Simulation summary

An N atom (bonded to 2 Al at 1.90 to 1.96 Å and 2 Ga at 1.92 to 1.95 Å; 2.3 Å from the defect's centre; 5.9 Å into the Al0.25Ga0.75N from the interface at the N face (000-1) of Al0.25Ga0.75N) at interstitial H (charge -1; 4.6 Å into the Al0.25Ga0.75N from the interface at the N face (000-1) of Al0.25Ga0.75N) in a stack of Al₀.₂₅Ga₀.₇₅N with Si₃N₄ films on its polar faces was studied in HSE06 ΔSCF (remark: atoms' shifts narrowly missed their lab check; one small model of the interface), where its EB(N 1s) − ⟨EB⟩(N 1s inside defect-free Al₀.₂₅Ga₀.₇₅N) equals -0.71 eV.
Within PBEsol ΔSCF on r2SCAN+rVV10 geometries, an N atom (bonded to 3 H, and to Zr of the surface; donating an H bond to O) of intact adsorbed NH3 on hydroxylated m-ZrO₂(1̄11) at a bridging OH coverage of 4.5 nm⁻² (coverage 0.75 per nm²) (remark: not checked against measurements; a bond of the surface opens) is found to have a N 1s BE shift from N with 3 bonded H neighbors in NH₃ vapor of -1.22 eV.
Within PBEsol ΔSCF on r2SCAN geometries, Beᵢ-Mg_Ga in α-GaN (charge +1, atom: N with 1 Be at 1.66 Å, 3 Ga at 1.99 to 2.06 Å and 1 Mg at 2.11 Å, 1.7 Å from the defect) (remark: such values missed their lab check) is found to have a N 1s XPS chemical shift relative to the defect-free host of 0.59 eV.
Within PBEsol ΔSCF on r2SCAN+rVV10 geometries, an N atom (bonded to 2 C and Hf, and to Hf of the surface; one of 2 alike) of intact adsorbed HfCp(NMe2)3 on amorphous HfO₂ with 6.7 F atoms/nm² (coverage 0.84 per nm²) (remark: not checked against measurements; one small patch, and a learned potential made the glass; the surface is metastable, as it has a lower form) is found to have a N 1s core-level shift (CLS) vs. N bonded to 2 C and Hf in gas-phase CpHf(NMe2)3, averaged over 3 such atoms of 0.94 eV.
Within r2SCAN ΔSCF on r2SCAN+rVV10 geometries, an N atom (in C12H33N4Zr; bonded to H, 2 C and Zr; donating an H bond to O) of reacted Zr(NEtMe)4 (turned into C12H33N4Zr (with H from the slab, on O)) on OH/NH-terminated β-Si₃N₄(0001) with 6.0 OH nm⁻² and 6.0 NH nm⁻² (coverage 0.67 per nm²) (remark: not checked against measurements; the surface is metastable, as it has a lower form; other products may be lower) is found to have a N 1s BE shift (ref. N bonded to 2 C and Zr in TEMAZ gas) of 2.81 eV, an initial-state part of the N 1s shift (relative to N bonded to 2 C and Zr in gaseous Zr(NEtMe)4) of 3.00 eV and a final-state (screening) part of the N 1s shift (relative to N bonded to 2 C and Zr in gaseous Zr(NEtMe)4) of -0.19 eV.
Within r2SCAN ΔSCF on HSE06 geometries, an N atom (bonded to 4 Ga at 1.94 to 1.97 Å; 5.1 Å from the defect's centre; 1.0 Å into the Al0.25Ga0.75N from the interface at the Ga face (0001) of GaN) at an N vacancy (charge +1; 6.1 Å into the Al0.25Ga0.75N from the interface at the Ga face (0001) of GaN) in a stack of pseudomorphic Al0.25Ga0.75N on GaN(0001) (remark: atoms' shifts narrowly missed their lab check; one small model of the interface; the alloy is an ordered stand-in) is found to have a N 1s core-level shift relative to the same atom in the defect-free structure of 0.33 eV.
An N atom (in C6H18N3Ta; bonded to 2 C and Ta; one of 3 alike) of the adsorbed product of the step O-Ta(NMe2)4* + H → O-Ta(NMe2)3* + HNMe2 (earlier: Ta(NMe2)5 binds at O-H and loses NMe2 as HNMe2) on silanol-terminated SiO₂ (α-cristobalite, (101) face) with 4.9 single ≡Si–OH sites per nm² (coverage 0.61 per nm²) was studied in PBEsol ΔSCF on r2SCAN+rVV10 geometries (remark: not checked against measurements; the product may have lower forms), where its ΔBE(N 1s) referenced to N with 2 C neighbors and one Ta neighbor in gaseous Ta(NMe2)5, 5-atom average equals 0.87 eV.
An N atom (bonded to 2 C and Si) of intact adsorbed SiH2(NEt2)2 on bare Pnma-NiSi(010) (shortest cell edge along b) (coverage 0.44 per nm²) was studied in RPBE ΔSCF on r2SCAN+rVV10 geometries (remark: not checked against measurements; the thin slab distorts; the surface is metastable, as it has a lower form), where its core-level N 1s binding-energy shift (relative to N bonded to 2 C and Si in gaseous SiH2(NEt2)2, after adding the adsorbate-free surface's work function) equals -0.23 eV.
Within PBEsol ΔSCF on r2SCAN+rVV10 geometries, an N atom (in CH3N; bonded to C, and to 3 Rh of the surface) of the adsorbed product of the step NMe2* → NMe* + CH3* (earlier: NMe2 is adsorbed alone) on clean Rh(111) (coverage 1.01 per nm²) (remark: not checked against measurements; the product may have lower forms) is found to have a core-level N 1s binding-energy shift (relative to N bonded to H and 2 C in gaseous HNMe2, after adding the adsorbate-free surface's work function) of -1.36 eV.
Within PBEsol ΔSCF on r2SCAN+rVV10 geometries, an N atom (in C10H24N3W; bonded to C and W, and to Mo of the surface) of reacted W(NtBu)2(NMe2)2 (split into C10H24N3W (on Mo) and C2H6N (on Mo)) on clean Mo(110) (coverage 0.65 per nm²) (remark: not checked against measurements; other products may be lower) is found to have a core-level N 1s binding-energy shift (relative to N bonded to C and W in gaseous W(NtBu)2(NMe2)2, after adding the adsorbate-free surface's work function) of -0.01 eV.
Within HSE06 ΔSCF, an N atom (bonded to 2 Si at 1.61 Å with an angle of 122°; 3.3 Å from the defect's centre; 6.4 Å into the amorphous Si3N4 from the other interface) at interstitial Si (charge -2; 5.8 Å into the amorphous Si3N4 from the interface) in a stack of SiO2 on Si3N4 (remark: atoms' shifts narrowly missed their lab check; one small model of the interface; includes a wider rearrangement of the stack; a bond of the stack has broken) is found to have a N 1s core-level shift relative to the same atom in the defect-free structure of -3.34 eV.
An N atom (bonded to 2 Si at 1.73 to 1.77 Å and 1 Ga at 1.92 Å; 2.5 Å from the defect's centre; 1.2 Å into the amorphous Si3N4 from the interface at the Ga face (0001) of GaN) at an N vacancy (charge -1; 3.4 Å into the amorphous Si3N4 from the interface at the Ga face (0001) of GaN) in a stack of GaN with Si₃N₄ films on its polar faces was studied in PBEsol ΔSCF on HSE06 geometries (remark: atoms' shifts narrowly missed their lab check; one small model of the interface), where its N 1s core-level shift relative to the same atom in the defect-free structure equals -0.33 eV, its N 1s ΔBE, initial-state part (with defect minus without, same atom) equals -0.11 eV and its final-state (screening) contribution to the N 1s binding energy shift relative to the same atom in the defect-free structure equals -0.22 eV.